Within LAK on r²SCAN geometries, an O atom (bonded to 1 In and 2 Ga; 2.80 Å from the defect) at an O vacancy (charge 0; the missing O was bonded to 1 In, 1 Ga and 1 Zn; nearest metals Ga at 1.8 Å, In at 2.1 Å, Zn at 2.4 Å, Ga at 2.8 Å and Ga at 3.2 Å) in a-InGaZnO4 (remark: such values missed their lab check; a learned potential made the glass; it may ionize in a larger cell) is found to have a NQCC C_Q for ¹⁷O of 5.52 MHz.